Calculated properties

p(2×2)-reconstructed Si(100) slab (initially adsorbate-free, tilted dimers) with HCl added at an areal density of 1.7 nm⁻², recoil ejection of SiCl from the surface, T = 0 K, supercell area 1.18 nm², outward normal recoil of the whole SiCl species, with its Si atom 1.94 Å deeper than the topmost atom and 3 Si–Si bonds to the surface; r2SCAN molecular dynamics (remark: not checked against measurements); estimated outward translational kinetic energy of emitted SiCl far from the surface, given a recoil of 9.443 eV 0.04 eV; estimated outward translational kinetic energy of emitted SiCl far from the surface, given a recoil of 9.962 eV 0.74 eV; estimated outward translational kinetic energy of emitted SiCl far from the surface, given a recoil of 11.14 eV 3.22 eV